Pd4CuAg (space group P-1, no. 2); PBEsol+DMFT; maximum long-time d-shell magnetic moment in the paramagnetic phase 0.078 μB; largest instantaneous d-shell magnetic moment 0.640 μB; quasiparticle mass renormalization 1.107